Computed values

With vdW-DF2, we obtain for benzaldehyde adsorbed on Mo(110), with half a layer of O in threefold hollows (2×1) (molecular adsorption, coverage 0.89 nm⁻²) (remark: not checked against measurements) an adsorbate binding energy E_b (more negative = stronger binding) of -0.87 eV.
With rev-vdW-DF2//r²SCAN+rVV10, we obtain for tricarbonyl(trimethylenemethane)ruthenium adsorbed on a full inhibitor layer of (dimethylamino)trimethylsilane (bound by SiMe3(NMe2) + H* → SiC3H9* + C2H7N; 2.5 per nm²), less one molecule per cell, on amorphous HfO2 with 6.7 OH per nm² (1.19 nm² cell) (remark: not checked against measurements; one patch of a glass that a learned potential made) a molecular adsorption energy (negative if bound) of -0.66 eV.
Calculations on the aqueous cleavage of the Si-O bond of Si((CH2)3NH2)(OH)2-OSiH3 (a cluster model of a low-k film or a silane's monolayer) by HF with H3O⁺ (with 3 extra water molecules treated explicitly, 1 mol L⁻¹ preassembled etchant, via an associative pathway) with ωB97M-V/C-PCM//B3LYP-D4 (remark: this method missed its lab check) yield a free energy of the pre-reaction complex with respect to the isolated reactants at 25 °C of -47.3 kJ/mol, a first transition-state free energy referenced to the reactants at infinite separation (silicon–fluorine bond formation, 25 °C) of -8.3 kJ/mol, a relative free energy ΔG of the adduct IM1 at 25 °C (separated reactants taken as zero) of -15.9 kJ/mol, a G_rel of intermediate 2 (adduct, 25 °C, reference: reactants at infinite separation) of -40.3 kJ/mol, a Gibbs free energy of TS3 (Si-O bond cleavage) relative to the separated reactants at 25 °C of -37.5 kJ/mol and a ΔG of the product complex vs. separated reactants (25 °C) of -62.7 kJ/mol.
Calculations on the reaction RuO(chd)* → Ru(chd)* + O* on Ru(0001) (chd: 1,3-cyclohexadiene) with optB88-vdW//rev-vdW-DF2 (remark: the same calculation in rev-vdW-DF2 missed its lab check; the barrier may be far too high, as the path may not begin at the reactant's lowest pose) yield a forward activation barrier from the adsorbed reactant of 0.39 eV.
With PBEsol ΔSCF on r²SCAN+rVV10 geometries, we obtain for a surface Cu atom (bonded to 9 Cu, and to O of the adsorbate; 0.1 Å above the adsorbate-free surface's top heavy atom; one of 6 alike) beside intact adsorbed RuO4 on Cu(111) (clean surface) (at a coverage of 1.14/nm²) (remark: its lab check passed, but had no case like this) a Cu 2p3/2 binding energy (referenced to the Fermi level, calibrated to one measured line) of 932.43 eV and a Cu 2p3/2 chemical shift referenced to the substrate's own Cu 2p3/2 line of -0.38 eV.
With r²SCAN+rVV10, we obtain for one Ru atom on free-standing monolayer h-BN with a four-atom hole (one B and its three neighbours) (remark: this method missed its lab check) a depth of the deepest binding site below the free-atom energy (positive if bound) of 4.33 eV, a ΔE at the most stable site vs. bulk Ru of 2.34 eV and a ΔE at the most stable site, relative to an adatom on the defect-free sheet of -3.45 eV.
Calculations on gas-phase AlF⁺ production via e⁻ + AlF(OH) → AlF⁺ + OH + 2e⁻ with B2GP-PLYP-D3(BJ)//ωB97X-D3(BJ) (remark: not checked against measurements) yield a thermochemical threshold E_th(0 K) of 12.89 eV.
Calculations on gaseous ZnI2⁺ (doublet, cation of: zinc diiodide) with ωB97X-D3(BJ) yield a Hirshfeld charge of the zinc atom of 0.52 e, a least positive iodine partial atomic charge (Hirshfeld) of -0.01 e, a most positive Hirshfeld charge on a single I atom of 0.49 e, a Zn Hirshfeld spin population of 0.02, a minimum Hirshfeld spin population on any I atom of 0.03 and a maximum Hirshfeld spin population on a single I atom of 0.95.